First-principles data

Rb3As2 (C2/c) by HSE06 → average DOS within approximately ±0.4 eV of the Fermi level 0.757 states/eV per atom
Sc3AgAl3Ge2 (P31m), neutral aluminum monovacancy (V_Al), 27-site supercell, all Δμ = 0 relative to the elemental phases by HSE06 (remark: doubtful: it includes the strain energy of another functional's geometry) → E_form 0.80 eV
As8Se3 (R-3m) by mBEEF → average DOS within approximately ±0.4 eV of the Fermi level 0.100 states/eV per atom
CaIrGa3 (I4mm), (100) surface, 6.3 Å film by r²SCAN+SOC (remark: doubtful: the cell's symmetry or starting geometry may have kept it from a lower structure) → E_vac − E_F 3.96 eV